LDA gives Al1 As1 Ga1 In2 Sb3 in Pmm2 an arithmetic mean of the Voigt and Reuss shear moduli of 26.34 GPa, an isotropic Young's modulus in the Voigt–Reuss–Hill (VRH) scheme of 67.79 GPa, a highest Gamma-point phonon wavenumber of the calculated cell of 308.1 cm^-1, a ΔH_mix relative to In2GaAlSb4 (Pmm2) and In2GaAlAs4 (Pmm2) of 24.43 meV atom⁻¹, a polycrystalline Poisson's ratio ν (Hill average) of 0.287 and an empirically estimated Vickers hardness of 3.977 GPa.
PBE+D3(BJ) gives a (111)-oriented surface of antifluorite Rb2Se in Fm-3m (slab thickness = 4.6 Å) an ionisation energy of 2.86 eV.
PET-OMAD-S (machine-learned potential) gives B2NP in R3m a heat of formation of -0.38 eV per atom.
PBE predicts that a (11-20)-oriented surface of Fe1 Ni1 in P-6m2 (slab thickness = 6.3 Å) has a net magnetization of 1.76 μB per atom.
PBEsol gives a (100)-oriented surface of ordered W0.4Mo0.6 in C2/m (slab thickness = 6.4 Å) a DOS near E_F (about ±0.2 eV) of 1.042 states/eV per atom.
PBE gives As2 Hg1 K8 P2 Zn1 in Pm (remark: doubtful) a harmonic average of the effective mass of holes over crystal directions of 2.131 m0.
PW91 predicts that Mo-site W in orthorhombic Mo2C (dopant: W, 12.5%) has a DOS near E_F (about ±0.4 eV) of 0.544 states/eV per atom.
r2SCAN+rVV10 gives Ge-site Bi in rutile GeO2 (substituted fraction x = 1/8) (remark: doubtful) a calculated largest gap near E_F of 0.501 eV. Experiment gives undoped GeO2 (rutile, P42/mnm) a band gap of 4.68 eV.